formula & space group & functional & result & measured \\
\hline
In2TaBr6 & P-1 & r²SCAN+rVV10 shifted to the HSE06 gap & refractive index at long wavelengths 2.30; electronic permittivity 5.27; refractive index at 589 nm 2.37; birefringence at long wavelengths 0.114; birefringence at 589 nm 0.239; onset of direct absorption at 1 per μm 1.36 eV & - \\
NaB3O5 & Pna21 & r²SCAN shifted to the HSE06 gap & refractive index at long wavelengths 1.56; electronic permittivity 2.44; refractive index at 589 nm 1.57; birefringence at long wavelengths 0.038; birefringence at 589 nm 0.039; Abbe number 85 & NaB3O5 (phase not stated): refractive index 1.583 (at 589 nm, greatest principal value) \\
Li2AlRhO4 & C2/m & r²SCAN shifted to the HSE06 gap & refractive index at long wavelengths 2.04; electronic permittivity 4.15; refractive index at 589 nm 2.09; birefringence at long wavelengths 0.193; birefringence at 589 nm 0.218; Abbe number 27 & - \\
TlNi2SbO6 & R3 & r²SCAN+U shifted to the HSE06 gap & refractive index at long wavelengths 2.20; electronic permittivity 4.84; refractive index at 589 nm 2.34; birefringence at long wavelengths 0.064; birefringence at 589 nm 0.082; onset of direct absorption at 1 per μm 2.36 eV & - \\
NaLi2PdF8 & P2/m & r²SCAN shifted to the HSE06 gap & refractive index at long wavelengths 1.61; electronic permittivity 2.59; refractive index at 589 nm 1.64; birefringence at long wavelengths 0.144; birefringence at 589 nm 0.166; Abbe number 26 & - \\
Ba3Bi2TeO9 & P-3c1 & r²SCAN shifted to the HSE06 gap with spin–orbit coupling & refractive index at long wavelengths 2.25; electronic permittivity 5.05; refractive index at 589 nm 2.40; birefringence at long wavelengths 0.063; birefringence at 589 nm 0.074; onset of direct absorption at 1 per μm 2.61 eV & - \\
LiScI4 & C2/m & r²SCAN shifted to the HSE06 gap with spin–orbit coupling & refractive index at long wavelengths 2.18; electronic permittivity 4.75; refractive index at 589 nm 2.34; birefringence at long wavelengths 0.126; birefringence at 589 nm 0.186; onset of direct absorption at 1 per μm 2.34 eV & - \\
C7H6NNaO3S2 & P212121 & r²SCAN+rVV10 shifted to the HSE06 gap & refractive index at long wavelengths 1.84; electronic permittivity 3.37; refractive index at 589 nm 1.90; birefringence at long wavelengths 0.219; birefringence at 589 nm 0.271; Abbe number 15 & - \\
CsMn2Br6 & C2/m & r²SCAN+U+rVV10 shifted to the HSE06 gap & refractive index at long wavelengths 2.60; electronic permittivity 6.74; refractive index at 589 nm 1.96; birefringence at long wavelengths 1.255; birefringence at 589 nm 0.682; onset of direct absorption at 1 per μm 0.58 eV & - \\
Na2ZnTi3O8 & R3m & r²SCAN shifted to the HSE06 gap & refractive index at long wavelengths 2.01; electronic permittivity 4.05; refractive index at 589 nm 2.07; birefringence at long wavelengths 0.236; birefringence at 589 nm 0.265; Abbe number 23 & - \\
SmZnAsO & P4/nmm & r²SCAN shifted to the HSE06 gap & refractive index at long wavelengths 2.95; electronic permittivity 8.73; refractive index at 589 nm 3.26; birefringence at long wavelengths 0.181; birefringence at 589 nm 0.292; onset of direct absorption at 1 per μm 2.78 eV & - \\
SrTaO2N & Pc & r²SCAN shifted to the HSE06 gap & refractive index at long wavelengths 2.38; electronic permittivity 5.67; refractive index at 589 nm 2.53; birefringence at long wavelengths 0.146; birefringence at 589 nm 0.221; onset of direct absorption at 1 per μm 2.93 eV & - \\